r2SCAN+rVV10 with HSE06 band edges run on Ge4SeS3 (P-1), Pd interstitial defect, atomically ordered alloy, growth limit most favourable to defect formation, palladium chemical potential of -0.94 eV measured from the element (remark: a lower state may be missing; not converged with the cell's size; not checked against measurements) finished: formation energy with Fermi level at valence band top (charge +3) = 1.03 eV